Simulation summary

CrCu$_{2}$Pd [P4/mmm] by hybrid DFT (HSE06) → magnetization M 1.13 μ_B/atom
BaB$_{2}$GeO$_{6}$ [R-3], -0.75% [0001] uniaxial strain by DFT (r2SCAN) → wavenumber of the lowest-lying optical phonon at the Brillouin zone centre (negative if imaginary) 107.4 cm-1, direction-averaged optical dielectric constant 3.102, static refractive index n(0) averaged over directions 1.761, birefringence (n$_{e}$ − n$_{o}$) -0.095
HgMg$_{2}$ZnSeTe$_{3}$ [Amm2] by DFT (PBEsol) → effective mass of electrons 0.12 m₀
ScTi5 [P-62m], on the lattice of ScHf5 by OFR2 → calculated band gap 0.00 eV
ZnCd$_{2}$Se$_{3}$ [P3m1], -3% [0001] uniaxial strain by PET-OMAD-S (machine-learned potential) → volume per atom 25.9 A^3/atom
LiGeTaO$_{5}$ [C2/c] by hybrid DFT (HSE06) → calculated smallest direct gap 5.208 eV
Cu$_{2}$Ni$_{3}$Sn$_{2}$ [R-3m] by DFT (PBEsol) → formation energy per atom -0.09 eV atom⁻¹
La$_{2}$AlSi$_{2}$ [Immm] by PET-MAD-S 1.6 (machine-learned potential) → wavenumber of the lowest-lying optical phonon at the Brillouin zone centre (negative if imaginary) 96.52 cm-1